We ran DFT (PBEsol) on Zn substituting for Cu in LuCu2O4 (I41/a) (1 in 8) and found that its average DOS within approximately ±0.4 eV of the Fermi level is 0.343 states/eV per atom, its spin polarization near EF is 23.86 %, its total spin moment ms of the cell is 2.668 μB and its largest local magnetic moment (spin contribution) is 0.343 μB.
When W3O8 (P2/c) is calculated with vdW-DF-cx, the average DOS within approximately ±0.4 eV of the Fermi level is 0.419 states/eV per atom.
When Sc3GeTe2 (C2/c, monoclinic) is calculated with HLE17, the average DOS within approximately ±0.4 eV of the Fermi level is 0.530 states/eV per atom.
We ran HSE06+D3(BJ) on tantalum-site tungsten (W_Ta) (site 1 of 2) in 4Hc-tantalum diselenide (P63mc, hexagonal) (1 in 12) and found that its average DOS within approximately ±0.4 eV of the Fermi level is 0.528 states/eV per atom.
We ran r²SCAN+SOC on platinum-site iridium (Ir_Pt) in A15 Ti3Pt (25% Ir) and found that its average DOS within approximately ±0.4 eV of the Fermi level is 1.191 states/eV per atom.
We ran GAM on antimony-site lead (Pb_Sb) in SnSbAs2 (R3m, rhombohedral) (1 in 7) and found that its average DOS within approximately ±0.4 eV of the Fermi level is 0.406 states/eV per atom.
When a neutral Ga-on-Mg antisite in MgGa5 (R32) (24-atom cell) is calculated with HSE06 hybrid DFT, the average DOS within approximately ±0.4 eV of the Fermi level is 0.323 states/eV per atom.
When a neutral Cu-on-Ga antisite (site 3 of 3) in ZrCu6Ga6 (C2/m) (26-atom cell) is calculated with SOGGA, the average DOS within approximately ±0.4 eV of the Fermi level is 0.295 states/eV per atom.
When Zr6IrBiSb (P-6, hexagonal) is calculated with TM, the average DOS within approximately ±0.4 eV of the Fermi level is 0.793 states/eV per atom and the energy relative to the composition-weighted average of Zr6IrSb2 and Zr6IrBi2 in their P-62m forms is -1.226 meV atom⁻¹.
When tin-site bismuth (Bi_Sn) in Ag2CuSnS4 (I-4, tetragonal) (1 in 4) is calculated with DFT (PBEsol), the average DOS within approximately ±0.4 eV of the Fermi level is 0.521 states/eV per atom.
When a neutral molybdenum antisite on the titanium site (Mo_Ti) in TiMoCN (P63mc, hexagonal) (32-atom cell) is calculated with DFT-LDA, the average DOS within approximately ±0.4 eV of the Fermi level is 0.687 states/eV per atom, the total spin moment ms of the cell is 0.000 μB and the largest local magnetic moment (spin contribution) is 0.000 μB.
When MgLa2Zn3Ga4 (C222, orthorhombic) is calculated with r²SCAN+SOC, the average DOS within approximately ±0.4 eV of the Fermi level is 0.308 states/eV per atom.
When Sc4As3Te (Cmmm, orthorhombic) is calculated with r²SCAN+D3(BJ)-ATM+SOC, the average DOS within approximately ±0.4 eV of the Fermi level is 0.292 states/eV per atom.
When a neutral tellurium antisite on the chromium site (Te_Cr) (next to 2 Se and 4 Te) in Cr5Te6Se2 (C2/m, monoclinic) (26-atom cell) is calculated with r2SCAN meta-GGA, the average DOS within approximately ±0.4 eV of the Fermi level is 0.257 states/eV per atom, the spin polarization near EF is 62.48 %, the total spin moment ms of the cell is 26.25 μB and the largest local magnetic moment (spin contribution) is 3.292 μB.
We ran N12 on indium-site tin (Sn_In) in Sr8MgIn2 (Immm, orthorhombic) (1 in 6) and found that its average DOS within approximately ±0.4 eV of the Fermi level is 0.912 states/eV per atom.
When Si substituting for C (next to 6 Hf) in Hf2Ta4C5 (C2/m) (1 in 15) is calculated with r2SCAN meta-GGA, the average DOS within approximately ±0.4 eV of the Fermi level is 0.312 states/eV per atom.
When Sr6AgIn (Fmmm, orthorhombic) is calculated with optPBE-vdW, the average DOS within approximately ±0.4 eV of the Fermi level is 0.991 states/eV per atom.
We ran HSE12s on Zn substituting for Al in YCu2Al3 (P6/mmm) (1 in 18) and found that its average DOS within approximately ±0.4 eV of the Fermi level is 0.220 states/eV per atom.
When a neutral Sb-on-Ni antisite in Sr3Ni4Sb4 (I-42m) (33-atom cell) is calculated with HISS, the average DOS within approximately ±0.4 eV of the Fermi level is 0.387 states/eV per atom.
When germanium-site tin (Sn_Ge) in V7Ge (Pm-3, cubic) (1 in 4) is calculated with r²SCAN+SOC, the average DOS within approximately ±0.4 eV of the Fermi level is 1.000 states/eV per atom.
When Mg4Rh2Ag3 (P-3m1, trigonal) is calculated with DFT (PBEsol), the average DOS within approximately ±0.4 eV of the Fermi level is 0.310 states/eV per atom.
We ran mBEEF on ScWF6 (Fm-3m) and found that its average DOS within approximately ±0.4 eV of the Fermi level is 0.949 states/eV per atom.
We ran DFT (PBEsol) on copper-site platinum (Pt_Cu) in Sc4ZrCu (P4/mmm, tetragonal) (1 in 4) and found that its average DOS within approximately ±0.4 eV of the Fermi level is 1.336 states/eV per atom.
We ran HSE06 hybrid DFT on vanadium-site molybdenum (Mo_V) in TaV2Ge6 (C222, orthorhombic) (1 in 8) and found that its average DOS within approximately ±0.4 eV of the Fermi level is 0.312 states/eV per atom.